Calculated properties

Formula  Symmetry  Functional  Relative coherence contribution to the lattice thermal conductivity at 300 K (BTE, HSE06) [%]  Mean relative phonon linewidth at 300 K (BTE, HSE06) [%]
TiV2O6  Cm  Boltzmann equation in the hybrid HSE06  6.35  2.82